Calculated properties

crystal  symmetry  theory  remark  energy of formation [eV per atom]
Bi1 O2 Se1 Y1  #63  mBEEF  -  -2.1
Te1 Ti2  #194  PET-OMAD-S (machine-learned potential)  -  -0.3
C4 V3 Zr1  #47  DFT (PBEsol)  -  -0.5
Al2 In3 Sb5  #8  r2SCAN meta-GGA  -  -0.2
dicalcium stannate  #55  DFT (PBEsol)  -  -2.6
Au1 Hf1 Mn1 Ti1  #99  AM05  -  -0.4
Ba1 Mo2 O4  #63  r2SCAN+D3(BJ)  -  -2.1
Mn5Fe3  R32  r2SCAN meta-GGA  doubtful: the cells may be in different spin or electronic states, so their differences needn't come from the stated change  0.1
Ca1 P1 Pt1  #187  DFT (PBEsol)  -  -1.2
Ba1 Bi1 Ca1 H1  #187  MACE-MPA-0 (machine-learned potential)  -  -0.8
Pd1 Zn1 Zr4  #65  DFT (PBEsol)  -  -0.3
Cr1 F6 Y1  #225  HSE06 hybrid DFT  doubtful: it includes the strain energy of another functional's geometry  -3.7
Au1 Pd7  #12  PET-MAD-S 1.6 (machine-learned potential)  -  0.0
Ag1 Ba1 Pd1 Zn1  #160  TPSS  -  -0.3
Ca2 Ga4 O7 S1  #160  WC  doubtful: it includes the strain energy of another functional's geometry  -2.0
Sc3InO  Pm-3m  DFT-LDA  -  -1.8
Al1 As4 Ga2 Tl1  #121  r2SCAN+SOC  -  -0.4
Al2 Hf3 Li1  #123  HSE06 hybrid DFT  -  -0.1
Hf1 Mg2 Pt4 Sc1 Sr2  #21  PBEsol+SOC  doubtful: it includes the strain energy of another functional's geometry  -0.8
Al4 Hf1 Ir5  #123  optB88-vdW  doubtful: it includes the strain energy of another functional's geometry  -1.0
Cd1 Cu2 Hg2 Te5  #160  r2SCAN meta-GGA  -  -0.2
Ca4 Cu1 Zn1  #123  optB88-vdW  -  -0.2
Ge1 Si7 Sn2  #160  DFT (PBEsol)  -  0.1
C1 Hf2 Mg1  #160  r2SCAN meta-GGA  -  -0.6
MoNi3  Pm-3n  rev-vdW-DF2  -  -0.1
Hf1 N6 Nb2 Zr3  #187  DFT (PBEsol)  -  -1.7
V2GaC  R3m  vdW-DF2  -  -0.4
Cd2 Mg1 Te6 Zn3  #156  rVV10  -  -0.5
Ga1 Ge2 Sb1  #122  r2SCAN+D3(BJ)-ATM+SOC  doubtful: it includes the strain energy of another functional's geometry  0.0
Se1 Te2 Ti3  #155  PET-OMat-S (machine-learned potential)  -  -0.8
Ta4CN3  Pm  DFT (PBEsol)  -  -0.9
Pt3 Rh1  #221  r2SCAN+D3(BJ)-ATM  -  0.0